Computed values

DFT-r2SCAN run on BaZnSe2 (Pnma), (001) surface, 15.2 Å film finished: computed band gap = 2.02 eV
PET-OMat-S (machine-learned potential) run on Pt2Te (P63/mmc), (11-20) face, film thickness 7.8 Å finished: specific surface energy = 0.94 J/m²
r²SCAN+SOC run on ZrPd4Zn5 (P4/mmm), neutral Zr vacancy, 40-atom cell, from the pure elements (remark: doubtful) finished: E_f = 2.21 eV
DFT-PBEsol run on B11 TiAg, magnesium on the titanium site (Mg_Ti), site fraction 1/16 finished: density of electronic states g(E) within roughly 0.4 eV on either side of the Fermi level = 0.619 states/eV per atom
r²SCAN+D3(BJ) run on Sn4GeS5Se5 (Cm), 2D sheet, 1-layer-thick film (remark: doubtful) finished: CBM depth below vacuum = 5.60 eV
PET-OMat-S (machine-learned potential) run on MgCu2In (Fm-3m), (1 1 0) face, film thickness 6.6 Å finished: specific surface energy = 0.86 J/m²
DFT-r2SCAN run on InGa3Al3Sb7 (P1), neutral aluminum-on-antimony antisite (Al_Sb) (site 1 of 7), cell size N_atoms = 28 finished: average outward displacement of the defect's nearest neighbors = -0.071 Å, max. displacement of host atoms = 0.165 Å
MACE-MPA-0 (machine-learned potential) run on SrSn2Te3 (Immm) (remark: without LO-TO splitting) finished: highest Γ-point phonon frequency = 133 cm-1
HSEsol run on Ba5Pd2Sn (Fmmm) (remark: doubtful) finished: computed gap between the highest occupied and lowest unoccupied levels = 0.073 eV
DFT-r2SCAN run on InAl2BP4 (Cm) finished: lattice parameter a = 14.12 Å, b-axis length = 3.767 Å, lattice parameter c = 6.550 Å
r²SCAN+rVV10 run on Mg2LaPt2 (I4/mmm) finished: density of electronic states g(E) within roughly 0.4 eV on either side of the Fermi level = 0.440 states/eV per atom
DFT-PBEsol run on Ru4Ir (R-3m), platinum on the iridium site (Pt_Ir), site fraction 1/7 finished: density of electronic states g(E) within roughly 0.4 eV on either side of the Fermi level = 0.991 states/eV per atom